At the r2SCAN level, Hf2SiAsTe2 (P-4m2, tetragonal) shows a bulk elastic modulus of 37 GPa. According to r²SCAN+U, Ca3Cr2Si3O12 (Ia-3d) has a bulk elastic modulus of 161 GPa. In experiments on it, the bulk modulus is 162 GPa (uvarovite, adiabatic). At the r2SCAN level, Pa3Tc2RhSn3 intermetallic (P-6, hexagonal) shows a bulk elastic modulus of 149 GPa. According to r2SCAN, MoSi2CN3 (R3m, rhombohedral) has a bulk elastic modulus of 99 GPa.